{"formula": "m-HfO2", "case": "substitutional Y impurity at the Hf site (Y_{Hf}), net spin 1 μB at charge 0 and 0 μB at charge -1", "xc": "DD-r2SCAN", "remark": "the same atoms are lower as another defect; the carrier changes its orbital on the way; the host also self-traps holes; from an extrapolated curve; such barriers missed their lab check, and real ones can be far lower", "classical capture barrier from the configuration-coordinate curves (hole capture at charge -1) [eV]": 0.01, "Marcus capture barrier (hole capture at charge -1) [eV]": 0.02}
{"formula": "alpha-quartz SiO2", "sg": "P3221, no. 154", "case": "substitutional S impurity at the O site (S_{O}), net spin 1 μB at charge +1 and 0 μB at charge 0", "xc": "HISS", "remark": "such barriers missed their lab check, and real ones can be far lower", "classical capture barrier from the configuration-coordinate curves (hole capture at charge 0) [eV]": 0.30, "Marcus capture barrier (hole capture at charge 0) [eV]": 0.25}
{"formula": "InGaZnO4", "sg": "P2/m", "case": "S on O's site, with its cations ordered, on the O site with 1 Ga + 3 In neighbours at a mean 2.15 Å, net spin 1 μB at charge +1 and 0 μB at charge 0, in a metastable form at charge +1", "xc": "DD-r2SCAN", "remark": "one charge is never the lowest (negative U); the carrier changes its orbital on the way; such barriers missed their lab check, and real ones can be far lower", "classical capture barrier from the configuration-coordinate curves (electron capture at charge +1) [eV]": 0.62, "Marcus capture barrier (electron capture at charge +1) [eV]": 1.22, "Marcus capture barrier (hole capture at charge 0) [eV]": 0.00}
{"formula": "α-Al2O3", "case": "interstitial Ru atom (Ru_{i}), net spin 0 μB at charge +2 and 1 μB at charge +1", "xc": "HISS", "remark": "from an extrapolated curve; such barriers missed their lab check, and real ones can be far lower", "classical capture barrier from the configuration-coordinate curves (electron capture at charge +2) [eV]": 0.40}
{"formula": "GaN", "case": "vacancy–In defect pair (V_{N}–In_{Ga}), net spin 0 μB at charge +3 and 1 μB at charge +2", "xc": "DFT-r2SCAN", "remark": "one charge would lose its carrier to a band; such barriers missed their lab check, and real ones can be far lower", "classical capture barrier from the configuration-coordinate curves (hole capture at charge +2) [eV]": 0.54}
{"formula": "β-Si3N4", "case": "substitutional Pt impurity at the Si site (Pt_{Si}), net spin 1 μB at charge -1 and 0 μB at charge -2", "xc": "HISS", "remark": "the spin is unsure; from an extrapolated curve; such barriers missed their lab check, and real ones can be far lower", "classical capture barrier from the configuration-coordinate curves (electron capture at charge -1) [eV]": 2.21, "classical capture barrier from the configuration-coordinate curves (hole capture at charge -2) [eV]": 2.01}
{"formula": "4H-SiC", "case": "interstitial Fe atom (Fe_{i}), net spin 3 μB at charge +1 and 2 μB at charge 0, in a metastable form at charge +1", "xc": "HISS", "remark": "from an extrapolated curve; such barriers missed their lab check, and real ones can be far lower", "classical capture barrier from the configuration-coordinate curves (electron capture at charge +1) [eV]": 0.94, "classical capture barrier from the configuration-coordinate curves (hole capture at charge 0) [eV]": 1.71}
{"formula": "Si", "case": "Se–As defect pair (Se_{Si}–As_{Si}), net spin 0 μB at charge +1 and 1 μB at charge 0", "xc": "DD-r2SCAN", "remark": "from an extrapolated curve; such barriers missed their lab check, and real ones can be far lower", "classical capture barrier from the configuration-coordinate curves (electron capture at charge +1) [eV]": 0.27}
{"formula": "AlN", "case": "substitutional Zr impurity at the Al site (Zr_{Al}), net spin 0 μB at charge +1 and 1 μB at charge 0", "xc": "DFT-r2SCAN", "remark": "from an extrapolated curve; such barriers missed their lab check, and real ones can be far lower", "classical capture barrier from the configuration-coordinate curves (electron capture at charge +1) [eV]": 0.00}
{"formula": "zinc-blende Si0.5Ge0.5", "sg": "F-43m, no. 216", "case": "vacancy–Ga defect pair (V_{Si}–Ga_{Si}), an ordered alloy, net spin 1 μB at charge -2 and 0 μB at charge -3", "xc": "DD-r2SCAN", "remark": "the same atoms are lower as another defect; the pair isn't bound at some charges; such barriers missed their lab check, and real ones can be far lower", "classical capture barrier from the configuration-coordinate curves (electron capture at charge -2) [eV]": 0.01, "Marcus capture barrier (electron capture at charge -2) [eV]": 0.01, "Marcus capture barrier (hole capture at charge -3) [eV]": 1.53}
{"formula": "C", "sg": "Fd-3m, no. 227", "case": "Al substitutional (Al_{C}), net spin 2 μB at charge +1 and 1 μB at charge 0", "xc": "DFT-r2SCAN", "remark": "the carrier changes its orbital on the way; less sure for a partly filled level; one charge would lose its carrier to a band; from an extrapolated curve; such barriers missed their lab check, and real ones can be far lower", "classical capture barrier from the configuration-coordinate curves (hole capture at charge 0) [eV]": 0.08}
{"formula": "monoclinic Ga2O3", "case": "substitutional N impurity at the O site (N_{O}), on the O site with 4 Ga neighbours at a mean 2.01 Å, net spin 1 μB at charge 0 and 0 μB at charge -1, in a metastable form at charge 0", "xc": "DFT-r2SCAN", "remark": "such barriers missed their lab check, and real ones can be far lower", "classical capture barrier from the configuration-coordinate curves (electron capture at charge 0) [eV]": 0.09}